DFT results

ordered Hf1.5Ti0.5CS (space group P3m1, no. 156) was studied in DFT-r2SCAN, where its average DOS within approximately ±0.4 eV of the Fermi level equals 0.234 states/eV per atom.

Mn substituting for Ni (next to 6 Ni and 6 Pt) in NiPt (space group Pmc21) (1 in 12) was studied in DFT-r2SCAN, where its cell parameter a equals 3.776 angstrom, its lattice parameter b equals 7.974 angstrom, its c lattice constant equals 5.310 angstrom, its average distance from the dopant site to its 12 nearest neighbors equals 2.648 angstrom and its relative change in mean atomic volume equals 0.889 %.

the NbW2Mo8 (1 0 0) surface (space group C2/m, no. 12) (16.8 Å film) was studied in DFT-r2SCAN, where its mean nearest-neighbor separation equals 2.627 angstrom, its separation of the film's two opposite outermost atomic planes equals 15.96 angstrom and its smallest interatomic separation equals 2.410 angstrom.

A neutral P vacancy (site 4 of 6) in In4GaAlP6 (space group P3m1) (48-atom cell) was studied in MS-B86bl (remark: doubtful), where its total spin moment per cell equals 0.333 Bohr magnetons and its largest local spin magnetic moment μ_spin equals 0.053 Bohr magnetons.

Within DFT-PBEsol, a (101) slab of Ca3La4 (about 11 Å thick ({771} on the underlying cubic axes), with Li for the outermost Ca) is found to have an average DOS within approximately ±0.2 eV of the Fermi level of 1.442 states/eV per atom.

Within DFT-PBEsol, vanadium substituting for hafnium in ScHf2N3 (space group P-3m1, no. 164) (1 in 8) is found to have an average DOS within approximately ±0.4 eV of the Fermi level of 0.276 states/eV per atom, a spin polarization near the Fermi level of -1.36 %, a total spin moment per cell of 1.243 Bohr magnetons and a largest local spin magnetic moment μ_spin of 1.145 Bohr magnetons.

Within DFT-r2SCAN, a neutral Ru-on-Mg antisite in MgZrRuRh (space group P4mm) (32-atom cell) is found to have an average DOS within approximately ±0.4 eV of the Fermi level of 0.481 states/eV per atom.

The (11-20) surface of ScInAl (space group P-6m2) (7.0 Å film) was studied in DFT-r2SCAN, where its mean nearest-neighbor separation equals 2.867 angstrom, its separation of the film's two opposite outermost atomic planes equals 5.062 angstrom and its smallest interatomic separation equals 2.742 angstrom.

The W_Ta defect in Ta2NbGa2 (space group P4/mbm, no. 127) (1 in 12) was studied in DFT (LDA), where its average DOS within approximately ±0.4 eV of the Fermi level equals 0.372 states/eV per atom.

Co4Ni8Cu (space group C2/m, no. 12) was studied in DFT-PBEsol, where its average DOS within approximately ±0.4 eV of the Fermi level equals 1.207 states/eV per atom, its spin polarization near the Fermi level equals -65.78 %, its modulus of rigidity (Hill average) equals 111.5 GPa, its E_VRH equals 287.8 GPa, its largest local spin magnetic moment μ_spin equals 1.723 Bohr magnetons and its Hill-averaged Poisson ratio equals 0.290.

Within DFT-PBEsol, SrTeF6 (space group C2/m, no. 12) is found to have a volume per atom of 22.4 Å3/atom.

the Ca2PdIn (1 1 0) surface (space group P4/mmm, no. 123) (7.4 Å film) was studied in DFT-HSE06, where its electron work function equals 3.17 eV.